Task: estimate the r²SCAN+rVV10 result for As3O4F (space group P1).
Answer: crystallographic density D_x 4.00 g cm⁻³, E_compound − E_competing phases 20 meV/atom and cohesive energy of the solid 4.13 eV per atom

Task: estimate the DFT (r2SCAN) result for monoclinic Li2CdF4 (space group P2_1/c).
Answer: atomic volume 12.8 Å^3/atom